Compound & Space group & Method & Formation energy [eV per atom] \\
\hline
SrMg$_3$Sn$_2$ & C2/m & r2SCAN & -0.41 \\
Sr$_8$Ni$_3$N$_8$ & C2/m & r2SCAN & -0.62 \\
FrCuSb$_2$S$_4$ & C2/c & r2SCAN+rVV10 & -0.59 \\
AcF8KZn2 & I-4 & r2SCAN & -3.28 \\
CsBr$_2$F$_7$ & P2$_1$/c & r2SCAN & -1.43 \\
V$_2$RhPd$_2$ & I4/mmm & r2SCAN & -0.34 \\
BaReCl$_6$ & R$\bar{3}$ & r2SCAN+rVV10 & -1.67 \\
V$_2$Ru$_5$As & Pbam & r2SCAN & -0.29 \\
AgPu$_2$F$_8$ & P$\bar{1}$ & r2SCAN+U & -3.52 \\
Na$_2$CaPuCl$_8$ & P2/m & r2SCAN+rVV10 & -2.27 \\
Ta3Mo2Mn & Cmmm & r2SCAN & -0.13 \\
HoAgS$_2$ & P4$_3$2$_1$2 & r2SCAN & -1.56 \\
ordered Mg$_2$Ge$_{0.5}$Si$_{0.5}$ & P4/mmm & r2SCAN & -0.28 \\
Sc$_3$IrZn$_8$ & R3m & r2SCAN & -0.41 \\
PdAu$_8$Al$_6$ & R$\bar{3}$ & r2SCAN & -0.39 \\
SrIr$_2$ & P6$_3$/mmc & r2SCAN & -0.32 \\
PbTeO4 & C2/c & r2SCAN & -1.19 \\
Ca2GaAl2 & C2/m & r2SCAN & -0.39 \\
RbAg$_2$YCl$_6$ & R3 & r2SCAN+rVV10 & -1.79 \\
KMnCuAs$_2$ & I$\bar{4}$m2 & r2SCAN & -0.45 \\
Ba$_2$BiScO$_5$ & Cmc2$_1$ & r2SCAN & -2.67 \\
NbPd$_{15}$Zn$_4$ & P4/mmm & r2SCAN & -0.36 \\
CaBiIrO6 & P-31c & r2SCAN & -1.37 \\
Fe$_2$MnGe & F$\bar{4}$3m & r2SCAN & -0.04 \\